Relaxed structures from a DFT study of CH3 adsorbed on Mo(110) precovered with 7.1 CO per nm²

They can include metastable forms and reference structures, such as a clean host or a free molecule. Learned potentials proposed many of the starting structures, and made any amorphous part.

A slab (C9H3Mo64O8), relaxed in rev-vdW-DF2 with the first 32 atoms held:
84
Lattice="10.9074 0 0 -3.6358 10.2836 0 0 0 22.5" pbc="T T F"
Mo 0 0 6
Mo 2.727 0 6
Mo 5.454 0 6
Mo 8.181 0 6
Mo -0.909 2.571 6
Mo 1.818 2.571 6
Mo 4.545 2.571 6
Mo 7.272 2.571 6
Mo -1.818 5.142 6
Mo 0.909 5.142 6
Mo 3.636 5.142 6
Mo 6.363 5.142 6
Mo -2.727 7.713 6
Mo 0 7.713 6
Mo 2.727 7.713 6
Mo 5.454 7.713 6
Mo 0.909 1.285 8.226
Mo 3.636 1.285 8.226
Mo 6.363 1.285 8.226
Mo 9.089 1.285 8.226
Mo 0 3.856 8.226
Mo 2.727 3.856 8.226
Mo 5.454 3.856 8.226
Mo 8.181 3.856 8.226
Mo -0.909 6.427 8.226
Mo 1.818 6.427 8.226
Mo 4.545 6.427 8.226
Mo 7.272 6.427 8.226
Mo -1.818 8.998 8.226
Mo 0.909 8.998 8.226
Mo 3.636 8.998 8.226
Mo 6.363 8.998 8.226
Mo 5.447 0.004 10.419
Mo 7.284 2.567 10.428
Mo 9.986 2.582 10.444
Mo 3.612 5.12 10.434
Mo -0.893 10.267 10.447
Mo -0.003 0.011 10.495
Mo 8.159 0.008 10.457
Mo 1.824 2.55 10.479
Mo 4.57 2.554 10.467
Mo 6.336 5.117 10.464
Mo -1.808 5.156 10.467
Mo 0.906 5.151 10.465
Mo -2.722 7.707 10.467
Mo -0.01 7.697 10.459
Mo 2.738 7.717 10.483
Mo 5.48 7.731 10.452
Mo 0.917 1.314 12.61
Mo 5.493 3.842 12.627
Mo 0.015 3.914 12.644
Mo 2.757 3.852 12.585
Mo -0.871 6.412 12.636
Mo 3.594 9.019 12.623
Mo 6.322 9.02 12.603
Mo 3.654 1.281 12.711
Mo 6.376 1.281 12.662
Mo 9.095 1.302 12.709
Mo 8.183 3.869 12.683
Mo 1.778 6.404 12.684
Mo 4.537 6.425 12.731
Mo 7.354 6.482 12.713
Mo -1.797 8.985 12.656
Mo 0.92 8.988 12.667
C 8.063 7.68 14.141
C 3.995 5.112 14.209
C 4.843 7.681 14.299
C 10.028 0.754 14.42
C 2.651 1.872 14.366
C 0.286 5.567 14.428
C 7.495 4.317 14.543
C 6.768 1.047 14.654
C 0.606 9.29 14.659
H 0.258 4.488 14.769
H 1.256 5.956 14.84
O -2.344 8.473 14.931
H -0.49 6.069 15.046
O 3.814 4.705 15.314
O 2.212 2.122 15.426
O 4.914 8.156 15.378
O 10.403 0.515 15.502
O 7.182 4.48 15.653
O 6.923 0.937 15.796
O 0.481 9.391 15.805

A slab (C9H3Mo64O8), relaxed in rev-vdW-DF2 with the first 32 atoms held:
84
Lattice="10.9074 0 0 -3.6358 10.2836 0 0 0 22.5" pbc="T T F"
Mo 0 0 6
Mo 2.727 0 6
Mo 5.454 0 6
Mo 8.181 0 6
Mo -0.909 2.571 6
Mo 1.818 2.571 6
Mo 4.545 2.571 6
Mo 7.272 2.571 6
Mo -1.818 5.142 6
Mo 0.909 5.142 6
Mo 3.636 5.142 6
Mo 6.363 5.142 6
Mo -2.727 7.713 6
Mo 0 7.713 6
Mo 2.727 7.713 6
Mo 5.454 7.713 6
Mo 0.909 1.285 8.226
Mo 3.636 1.285 8.226
Mo 6.363 1.285 8.226
Mo 9.089 1.285 8.226
Mo 0 3.856 8.226
Mo 2.727 3.856 8.226
Mo 5.454 3.856 8.226
Mo 8.181 3.856 8.226
Mo -0.909 6.427 8.226
Mo 1.818 6.427 8.226
Mo 4.545 6.427 8.226
Mo 7.272 6.427 8.226
Mo -1.818 8.998 8.226
Mo 0.909 8.998 8.226
Mo 3.636 8.998 8.226
Mo 6.363 8.998 8.226
Mo 5.437 0.01 10.429
Mo 4.565 2.567 10.45
Mo 7.281 2.565 10.442
Mo 9.988 2.578 10.442
Mo 3.614 5.12 10.426
Mo 5.481 7.73 10.45
Mo -0.9 10.271 10.428
Mo 0.001 0.01 10.492
Mo 8.159 0.006 10.459
Mo 1.821 2.552 10.474
Mo 0.908 5.149 10.47
Mo 6.338 5.119 10.465
Mo -1.808 5.159 10.468
Mo -0.018 7.703 10.474
Mo 2.736 7.718 10.491
Mo 8.18 7.706 10.466
Mo 0.929 1.309 12.612
Mo 2.768 3.834 12.592
Mo 0.01 3.903 12.63
Mo 5.479 3.86 12.624
Mo -0.884 6.414 12.639
Mo 3.606 9.014 12.609
Mo 6.321 9.006 12.611
Mo 3.641 1.311 12.67
Mo 6.372 1.295 12.674
Mo 9.105 1.293 12.706
Mo 8.172 3.868 12.682
Mo 1.773 6.392 12.67
Mo 7.355 6.485 12.728
Mo -1.797 9.014 12.671
Mo 0.885 9.013 12.678
Mo 4.537 6.425 12.751
C 8.144 7.648 14.142
C 3.878 5.124 14.178
C 4.975 7.668 14.301
C 10.172 0.902 14.38
C 0.274 5.495 14.409
C 7.126 0.902 14.527
C 7.381 4.275 14.51
C 1.616 8.462 14.481
C 3.958 1.117 14.68
H 0.177 4.413 14.736
H 1.24 5.817 14.864
O -2.248 8.459 14.911
H -0.502 6.024 15.005
O 3.575 4.614 15.221
O -0.251 0.748 15.439
O 5.127 8.146 15.369
O 7.015 4.412 15.61
O 1.915 8.232 15.587
O 7.333 0.725 15.658
O 4.066 1.043 15.828

A slab (C9H3Mo64O8), relaxed in rev-vdW-DF2 with the first 32 atoms held:
84
Lattice="10.9074 0 0 -3.6358 10.2836 0 0 0 22.5" pbc="T T F"
Mo 0 0 6
Mo 2.727 0 6
Mo 5.454 0 6
Mo 8.181 0 6
Mo -0.909 2.571 6
Mo 1.818 2.571 6
Mo 4.545 2.571 6
Mo 7.272 2.571 6
Mo -1.818 5.142 6
Mo 0.909 5.142 6
Mo 3.636 5.142 6
Mo 6.363 5.142 6
Mo -2.727 7.713 6
Mo 0 7.713 6
Mo 2.727 7.713 6
Mo 5.454 7.713 6
Mo 0.909 1.285 8.226
Mo 3.636 1.285 8.226
Mo 6.363 1.285 8.226
Mo 9.089 1.285 8.226
Mo 0 3.856 8.226
Mo 2.727 3.856 8.226
Mo 5.454 3.856 8.226
Mo 8.181 3.856 8.226
Mo -0.909 6.427 8.226
Mo 1.818 6.427 8.226
Mo 4.545 6.427 8.226
Mo 7.272 6.427 8.226
Mo -1.818 8.998 8.226
Mo 0.909 8.998 8.226
Mo 3.636 8.998 8.226
Mo 6.363 8.998 8.226
Mo 5.437 0.01 10.433
Mo 4.566 2.57 10.449
Mo 7.273 2.567 10.433
Mo 9.989 2.58 10.443
Mo 3.615 5.123 10.425
Mo 5.48 7.731 10.448
Mo -0.901 10.271 10.43
Mo 0.004 0.009 10.49
Mo 8.158 0.009 10.464
Mo 1.822 2.553 10.473
Mo 0.91 5.147 10.474
Mo 6.339 5.121 10.461
Mo -1.815 5.164 10.472
Mo -0.019 7.703 10.477
Mo 2.739 7.717 10.49
Mo 8.18 7.706 10.468
Mo 0.924 1.31 12.614
Mo 2.775 3.828 12.594
Mo 0.035 3.898 12.625
Mo 5.493 3.862 12.633
Mo -0.89 6.417 12.643
Mo 3.61 9.014 12.607
Mo 6.333 8.998 12.61
Mo 3.632 1.3 12.673
Mo 6.363 1.314 12.676
Mo 9.099 1.293 12.694
Mo 8.156 3.888 12.658
Mo 1.775 6.393 12.66
Mo 7.334 6.483 12.748
Mo -1.795 9.008 12.682
Mo 0.889 9.016 12.679
Mo 4.543 6.42 12.754
C 3.887 5.12 14.171
C 8.21 7.6 14.152
C 5.005 7.678 14.286
C 10.164 0.827 14.351
C 0.325 5.503 14.399
C 7.081 0.895 14.536
C 1.643 8.466 14.472
C 3.892 1.071 14.688
C 8.454 3.748 14.668
H 0.281 4.422 14.733
H 1.28 5.862 14.85
O -2.168 8.415 14.911
H -0.466 6.008 14.997
O 3.568 4.571 15.191
O 10.625 0.653 15.419
O 5.151 8.158 15.357
O 1.952 8.236 15.575
O 7.296 0.7 15.663
O 3.979 0.979 15.836
O 8.613 3.706 15.814

A slab (C9H3Mo64O8), relaxed in rev-vdW-DF2 with the first 32 atoms held:
84
Lattice="10.9074 0 0 -3.6358 10.2836 0 0 0 22.5" pbc="T T F"
Mo 0 0 6
Mo 2.727 0 6
Mo 5.454 0 6
Mo 8.181 0 6
Mo -0.909 2.571 6
Mo 1.818 2.571 6
Mo 4.545 2.571 6
Mo 7.272 2.571 6
Mo -1.818 5.142 6
Mo 0.909 5.142 6
Mo 3.636 5.142 6
Mo 6.363 5.142 6
Mo -2.727 7.713 6
Mo 0 7.713 6
Mo 2.727 7.713 6
Mo 5.454 7.713 6
Mo 0.909 1.285 8.226
Mo 3.636 1.285 8.226
Mo 6.363 1.285 8.226
Mo 9.089 1.285 8.226
Mo 0 3.856 8.226
Mo 2.727 3.856 8.226
Mo 5.454 3.856 8.226
Mo 8.181 3.856 8.226
Mo -0.909 6.427 8.226
Mo 1.818 6.427 8.226
Mo 4.545 6.427 8.226
Mo 7.272 6.427 8.226
Mo -1.818 8.998 8.226
Mo 0.909 8.998 8.226
Mo 3.636 8.998 8.226
Mo 6.363 8.998 8.226
Mo 5.449 0.003 10.418
Mo 7.298 2.569 10.448
Mo 3.618 5.124 10.439
Mo 0.913 5.171 10.437
Mo -2.712 7.726 10.429
Mo 8.165 0.003 10.452
Mo 10.893 0.01 10.488
Mo 1.799 2.576 10.493
Mo 4.567 2.559 10.467
Mo 9.993 2.56 10.46
Mo -1.812 5.147 10.515
Mo 6.33 5.12 10.481
Mo 0.002 7.691 10.451
Mo 2.751 7.716 10.482
Mo 5.495 7.722 10.467
Mo -0.91 10.274 10.459
Mo 0.9 1.203 12.634
Mo 2.763 3.843 12.594
Mo 5.498 3.841 12.618
Mo 8.197 3.809 12.635
Mo -0.895 6.426 12.632
Mo -1.799 8.94 12.597
Mo 3.598 9.024 12.62
Mo 6.332 8.992 12.586
Mo 3.63 1.255 12.692
Mo 6.399 1.265 12.675
Mo 9.051 1.295 12.672
Mo 1.78 6.384 12.665
Mo 0.932 8.967 12.661
Mo 0.028 3.909 12.78
Mo 4.492 6.42 12.781
Mo 7.317 6.406 12.801
C -0.462 2.43 13.997
C 3.798 5.194 14.248
C 7.93 7.739 14.199
C 7.044 5.093 14.34
C 4.822 7.764 14.28
C 2.71 1.759 14.419
C 0.314 5.706 14.433
O 10.344 1.308 14.58
C 5.831 1.68 14.583
C 0.467 9.216 14.626
H 1.251 6.23 14.782
H 0.372 4.705 14.923
H -0.504 6.247 14.964
O -2.711 8.317 15.212
O 3.545 4.764 15.329
O 4.924 8.292 15.334
O 6.963 4.64 15.428
O 2.346 1.943 15.514
O 5.628 1.874 15.709
O 0.27 9.279 15.767
